{"formula": "clean (110) facet of W", "case": "reaction C3H9Si* → CH3* + C2H6Si* at a full inhibitor layer of chlorotrimethylsilane (bound by SiMe3Cl → SiC3H9* + Cl*; 2.0 per nm²), A = 1.48 nm² per cell", "xc": "transition-state theory on optB88-vdW//r2SCAN+rVV10", "remark": "r2SCAN+rVV10 missed its lab check on layers' densities and losses; with estimated vibrations", "Arrhenius activation energy for the forward reaction (250 °C) [eV]": 0.69, "log10(k_f/s⁻¹) at 250 °C": 6.5, "lg(r_f / s⁻¹) per site, reverse reaction excluded, T = 250 °C": 6.5}
{"formula": "chlorinated monoclinic HfO2(-111), with 2.3 terminal Cl and 6.9 bridging Cl per nm²", "case": "tricarbonyl(trimethylenemethane)ruthenium adsorbed, 1.31 nm² cell", "xc": "r2SCAN+rVV10", "remark": "includes the strain of a crowded layer", "shortest distance from the molecule's H to the surface's Cl [Å]": 2.83, "Bader charge of the adsorbate [e]": -0.01}